| crystal | symmetry | case | theory | remark | result |
|---|---|---|---|---|---|
| GaAs(110) clean surface | - | reaction NH3 → NH2* + H* (dissociative adsorption), cell cross-section 1.35 nm² parallel to the surface | transition-state theory on RPBE//r²SCAN+rVV10 | r2SCAN+rVV10 missed its lab check on barriers | log10 of the rate of crossing the barrier in s⁻¹ (from the gas at 1 Torr, per free site, 300 °C) -7.9; log10 of the rate of crossing the barrier in s⁻¹ (from the gas at 1 Torr, per free site, 400 °C) -6.3; log10 of the rate constant of crossing the barrier in s⁻¹ (from the adsorbed state, 100 °C) -11.1; log10 of the rate constant of crossing the barrier in s⁻¹ (from the adsorbed state, 200 °C) -5.9; log10 of the rate constant of crossing the barrier in s⁻¹ (from the adsorbed state, 300 °C) -2.6; log10 of the rate constant of crossing the barrier in s⁻¹ (from the adsorbed state, 400 °C) -0.2 |
| pentatitanium trisilicide | P6$_{3}$/mcm | F bound to the Ti vacancy, most stable inequivalent Ti site, F coordinated by 5 Ti, vacancy formation included, μ_F from F$_{2}$ gas, μ_Ti from elemental Ti | RPBE on rescaled r²SCAN geometries | not checked against measurements; a site further from the vacancy may bind it more | solution energy (without zero-point energy) -0.72 eV; solution energy (with zero-point energy from r2SCAN) -0.71 eV |
| 4H-silicon carbide | - | F–vacancy complex (F$_{i}$–V$_{Si}$), Si_k site, net magnetic moment 2 μB when the charge is -1 and 1 μB when it is -2 | HISS + one-dimensional multiphonon theory with HSE06 coupling | the spin is unsure; from an extrapolated curve; such values missed their lab check badly, and real capture can be far faster | direct multiphonon capture cross-section at 300 K (electron capture at charge -1) 1.3e-18 cm² |
| amorphous phase of In-Ga-Zn-O with 4:1:1 cation stoichiometry | - | Ga atom (neighbours O at 1.87, 1.90, 1.92 and 2.01 Å; H at 1.78 Å; nearest metal Ga at 3.13 Å; 1.78 Å from the defect) at an O vacancy with one H 4.2 Å away (charge -1; as H on metal; the missing O was bonded to 1 In and 2 Ga; the metals nearest to the vacant site are Zn at 1.7 Å, In at 1.8 Å, In at 2.3 Å, In at 2.4 Å and Ga at 3.5 Å) | HSE06 on r²SCAN geometries | such values missed their lab check; a learned potential made the glass; metals trap two of the electrons, and in HSE06 such forms are almost never as stable as charge +1 | quadrupole coupling C_Q of ⁷¹Ga 9.5 MHz; field-gradient asymmetry η 0.46 |
| hexacoordinate site on the (100) face of ScF$_{3}$ | - | reaction Sc* + 3 F* + NH3(g) → Sc vacancy + ScF3(NH3)(g) at a top Sc atom (originally bonded to 6 F), simulation cell with a 1.62 nm² cross-section parallel to the surface | ωB97M-V//r²SCAN+rVV10 | not checked against measurements; includes a rearrangement of the surface; the vacancy's form may be peculiar to r2SCAN+rVV10 | overall reaction energy per atom removed 3.11 eV |
| CoSi$_{2}$(111) (Si/Co/Si trilayer termination) + 0.9 Br/nm² (adsorbed on the bare surface) | - | simulation cell with a 1.10 nm² cross-section parallel to the surface | r²SCAN+rVV10 | - | work function 5.17 eV; change in work function from the unmodified surface -0.16 eV |
| parallel bilayer of GaSe-type AlSe in AbbA BccB stacking | - | anion positions in capital letters, lowest atomic plane first | optB86b-vdW | not checked against measurements | electrostatic potential step (vacuum above minus below) -1.1 mV; interlayer shear mode of rigid layers 14.9 cm-1; interlayer breathing mode of rigid layers 29.8 cm-1; mean electrostatic potential at the upper layer's atoms minus the lower's -2.1 mV |
| an α-In2Se3-type monolayer of Ga2S3 | - | at -4% biaxial strain, in a form with sixfold metals and the middle anion off-centre, on the polar form's lattice | LDA | not checked against measurements | energy relative to the polar form 45.36 meV per 5-atom cell |
| amorphous InGaO_x (In/Ga = 1/5) | - | O atom (bonded to 1 In and 2 Ga at 1.85 to 2.11 Å), sample 5, generated by quenching, no defect introduced | HSE06 on r²SCAN geometries | such values missed their lab check; a learned potential made the glass | quadrupole coupling C_Q of ¹⁷O 5.03 MHz |
| Al substituting for Hf at the (110) twin boundary in monoclinic HfO$_{2}$ | - | substitution for Hf, distance to boundary plane 1.8 Å, q = -1, one solute atom every 1.15 nm² | r2SCAN | not checked against measurements; no finite-size charge correction | segregation energy from a substitutional site in bulk HfO2 (negative if bound) 0.17 eV |
| near-interface trivalent germanium (two Ge back bonds, one O back bond), Al$_{2}$O$_{3}$ on Ge(001) | - | 0.3 Å into the Ge from interface 2, the lower (001) face of Ge against Al2O3, total charge 0, reaction: Ge-H + HF → Ge-F + H2 | r²SCAN + transition-state theory with a kT/h prefactor | one path at one site in one model; the products have a lower arrangement; not checked against measurements | log10 of the zero-point-corrected reverse rate per second (at 125 °C) 5.6; log10 of the zero-point-corrected reverse rate per second (at 400 °C) 8.8 |
| bilayer of BiTeI (Te-Bi-I from the bottom) sliding from AbC AbC to AbC BcA stacking | - | anion positions in capital letters, lowest atomic plane first | rev-vdW-DF2 | not checked against measurements | lattice constant (fixed at the lone layer's) 4.354 Å; change in the electrostatic potential step (vacuum above minus below) 20.1 mV; switchable 2D polarization (half the magnitude of the change in the vertical dipole per area) 0.089 pC/m |